{"compound": "hexagonal diamond elemental tin", "system": "-0.5% biaxial strain parallel to (0001)", "method": "vdW-DF2", "remark": "without LO-TO splitting", "top optical phonon [cm-1]": 164, "measured": "unstrained Sn (β-Sn, I41/amd): highest zone-centre phonon 132.5 cm⁻¹ (Γ5 mode, neutron scattering)"}
{"compound": "Ga2Mn2La", "space_group": "I4/mmm, #139", "method": "MACE-MPA-0 (machine-learned potential)", "remark": "not the ground state; without LO-TO splitting", "top optical phonon [cm-1]": 210}
{"compound": "CuAuCo", "space_group": "P3m1, #156", "method": "HSE06", "remark": "without LO-TO splitting", "top optical phonon [cm-1]": 222}
{"compound": "AgRb2F3", "space_group": "Immm, #71", "method": "GGA-PBEsol", "remark": "without LO-TO splitting", "top optical phonon [cm-1]": 239}
{"compound": "Cs2YbCl4", "space_group": "I4/mmm", "system": "at 1.5 GPa", "method": "GGA-PBEsol", "remark": "without LO-TO splitting", "top optical phonon [cm-1]": 281}
{"compound": "CdSiF6", "space_group": "R-3", "method": "SevenNet-0 (machine-learned potential)", "remark": "without LO-TO splitting", "top optical phonon [cm-1]": 672}
{"compound": "Ge2P2Te5", "space_group": "P-3m1, #164", "system": "at the lattice parameters of Ge2As2Te5", "method": "rVV10", "remark": "without LO-TO splitting", "top optical phonon [cm-1]": 230}
{"compound": "NaK3Cs2H4F2", "space_group": "C2, #5", "system": "+0.5% biaxial strain parallel to (001)", "method": "r²SCAN", "remark": "without LO-TO splitting", "top optical phonon [cm-1]": 891}
{"compound": "CdPb4STe4", "space_group": "R-3m, #166", "system": "external pressure of 8 GPa", "method": "GGA-PBEsol", "remark": "without LO-TO splitting", "top optical phonon [cm-1]": 217}
{"compound": "rutile GeO2", "space_group": "P42/mnm", "system": "+3% shear strain between [001] and [110]", "method": "r2SCAN+D3(BJ)", "remark": "without LO-TO splitting", "top optical phonon [cm-1]": 865, "measured": "unstrained GeO2 (rutile, P42/mnm): highest zone-centre phonon 870 cm⁻¹ (single crystal, B2g, Raman)"}
{"compound": "HfZrIn", "space_group": "P4/nmm", "system": "-3.6% biaxial strain in the (110) plane", "method": "PET-OMat-S (machine-learned potential)", "remark": "without LO-TO splitting", "top optical phonon [cm-1]": 214}
{"compound": "CdZnHgMgTe4", "space_group": "Cm, #8", "system": "(010) biaxial strain, ε_∥ = -3%, ε_⊥ = 0", "method": "r²SCAN", "remark": "without LO-TO splitting", "top optical phonon [cm-1]": 276}
{"compound": "In2ZnS2Se2", "space_group": "P1, #1", "system": "external pressure of 4 GPa", "method": "HSE06", "remark": "without LO-TO splitting", "top optical phonon [cm-1]": 338}
{"compound": "CdMg3Te4", "space_group": "Pmm2", "method": "SG4", "remark": "without LO-TO splitting", "top optical phonon [cm-1]": 273}
{"compound": "K2NiF4-type Rb2ZnF4", "space_group": "I4/mmm", "method": "GGA-PBEsol", "remark": "without LO-TO splitting", "top optical phonon [cm-1]": 360}
{"compound": "Pd4Ag4Ge", "space_group": "I4/mmm, #139", "method": "GGA-PBEsol", "remark": "without LO-TO splitting", "top optical phonon [cm-1]": 196}
{"compound": "NiLa2As2", "space_group": "I4/mmm, #139", "method": "LDA", "remark": "without LO-TO splitting", "top optical phonon [cm-1]": 360}
{"compound": "Al2Ga3P3Sb2", "space_group": "Imm2, #44", "system": "-1% biaxial strain parallel to (001)", "method": "PET-OMat-S (machine-learned potential)", "remark": "without LO-TO splitting", "top optical phonon [cm-1]": 408}
{"compound": "SrYZn", "space_group": "P4/nmm", "method": "GGA-PBEsol", "remark": "without LO-TO splitting", "top optical phonon [cm-1]": 150}
{"compound": "barium zinc oxysulfide (BaZnOS)", "space_group": "P3m1, #156", "method": "GGA-PBEsol", "remark": "without LO-TO splitting", "top optical phonon [cm-1]": 530}
{"compound": "YPd4Ag", "space_group": "F-43m", "method": "HSE06", "remark": "without LO-TO splitting", "top optical phonon [cm-1]": 293}
{"compound": "ZnBeS2", "space_group": "P-4m2, #115", "method": "optB88-vdW", "remark": "without LO-TO splitting", "top optical phonon [cm-1]": 548}
{"compound": "YIn4N5", "space_group": "I-4m2", "method": "r²SCAN", "remark": "without LO-TO splitting", "top optical phonon [cm-1]": 599}
{"compound": "Cs2VI3F", "space_group": "Immm", "system": "+2% uniaxial strain along [010]", "method": "r²SCAN", "remark": "without LO-TO splitting", "top optical phonon [cm-1]": 272}